potassium tetrafluoroiodate (KIF4) [Fmmm], iodine-site tellurium, 1 out of 4 by r2SCAN meta-GGA => calculated widest gap near the Fermi level 1.641 eV, calculated gap between filled and empty levels 1.641 eV
C8Si7Sn [Cm] by HSE06@PBE => calculated widest gap near the Fermi level 2.550 eV, calculated gap between filled and empty levels 2.550 eV